* NiMn4O5 [I4/m]: r²SCAN+U shear modulus 73 GPa, Young's modulus 192 GPa
* In16CdBa23P32 [P2], without spin polarization: HSEsol energy of formation -0.92 eV/atom
* Bi2Sr2O4Se [I4/mmm]: r²SCAN+rVV10 bulk modulus 44 GPa
* Nb6PbTe [Cmcm]: DFT (r2SCAN) energy of formation -0.06 eV/atom